DFT results

Calculations on a carbon dopant on an aluminum site in aluminum nitride (charge -1, C relaxed off the site, no free-carrier scattering, averaged over directions) with r2SCAN + T-matrix and Boltzmann transport (remark: this method missed its lab check on dopants that give free carriers; the defect's scattering is probably a little low) yield a defect concentration giving ΔκL/κL,0 = −10% at 300 K of 8e+18 cm^-3 and a defect concentration giving ΔκL/κL,0 = −50% at 300 K of 1.2e+20 cm^-3.

Calculations on O-deficient, Y-doped monoclinic ZrO2 (P21/c), 18.8% of cation sites holding Y and 4.69% of O sites empty for charge neutrality (stress-free, one quasi-random Zr26Y6O61 cell) with HSE06 (remark: not checked against measurements) yield a calculated band gap (counting any defect levels) of 5.20 eV.